Simulation summary

[GGA-PBEsol] ZnCdAu2 (P4/mmm): density of states within about 0.2 eV of the Fermi level = 0.241 states/eV per atom, mean Fermi velocity = 11.71 10⁵ m/s
[HSE] HfTi3N2 (P4mm), +2.25% uniaxial strain along [001], other dimensions held: density of states within about 0.2 eV of the Fermi level = 0.342 states/eV per atom, energy relative to the unstrained cell = 6.041 meV/atom, uniaxial stress, positive in tension = 6.462 GPa
[r²SCAN] Al2Mn3PdZr2 (P3m1), +1.6% biaxial strain parallel to (10-10), zero out-of-plane strain: density of states within about 0.2 eV of the Fermi level = 0.431 states/eV per atom, spin polarisation near the Fermi level = -27.60 %, largest spin moment on one atom = 3.978 μB
[BEEF-vdW] Ta2Se (P4/nmm), -1% isotropic strain within the (001) plane: density of states within about 0.2 eV of the Fermi level = 0.742 states/eV per atom, energy relative to the unstrained cell = 3.869 meV/atom, mean in-plane stress, positive in tension = -2.989 GPa
[PBEsol+SOC] NiCoCl6 (P-31m): density of states within about 0.2 eV of the Fermi level = 0.495 states/eV per atom, largest spin moment on one atom = 0.756 μB, largest orbital moment on one atom, in size = 0.063 μB
[GGA-PBEsol] YGe2 (I4/mmm): density of states within about 0.2 eV of the Fermi level = 0.672 states/eV per atom, mean Fermi velocity = 4.989 10⁵ m/s, energy relative to the AlB2 type structure = 98.49 meV/atom
[r²SCAN] AgY4Mg3 (P4/mmm): density of states within about 0.2 eV of the Fermi level = 0.931 states/eV per atom
[DFT-LDA] CdSn3S4 (Pm-3m), -2.4% isotropic strain within the (001) plane: density of states within about 0.2 eV of the Fermi level = 0.167 states/eV per atom, energy relative to the unstrained cell = 14.94 meV/atom, mean in-plane stress, positive in tension = -4.812 GPa
[HSE] Sc6Mg2N (Fm-3m): density of states within about 0.2 eV of the Fermi level = 0.544 states/eV per atom, shear modulus (Hill average) = 49.69 GPa, Young's modulus (Hill average) = 118.8 GPa, elastic constant C11 = 107.7 GPa, elastic constant C12 = 43.56 GPa, elastic constant C44 = 66.67 GPa
[rev-vdW-DF2] Pt3Y (Pm-3m), using the YSn3 cell parameters: density of states within about 0.2 eV of the Fermi level = 1.143 states/eV per atom
[GGA-PBEsol] Au8Fe (I4/mmm): density of states within about 0.2 eV of the Fermi level = 0.701 states/eV per atom, spin polarisation near the Fermi level = -61.15 %, largest spin moment on one atom = 3.080 μB
[GGA-PBEsol] Al4CuCo3 (P2/m): density of states within about 0.2 eV of the Fermi level = 0.550 states/eV per atom
[r²SCAN] Pd6Si (P4/mmm), at 4 GPa: density of states within about 0.2 eV of the Fermi level = 0.478 states/eV per atom
[GGA-PBEsol] Ag4Ni (I4/mmm): density of states within about 0.2 eV of the Fermi level = 0.507 states/eV per atom
[GGA-PBEsol] Pd2W3 (I4/mmm), +1% isotropic strain within the (110) plane: density of states within about 0.2 eV of the Fermi level = 0.760 states/eV per atom, energy relative to the unstrained cell = 1.539 meV/atom, mean in-plane stress, positive in tension = 1.482 GPa
[HSE] Al2AuPd (P-3m1): density of states within about 0.2 eV of the Fermi level = 0.355 states/eV per atom, mean Fermi velocity = 10.94 10⁵ m/s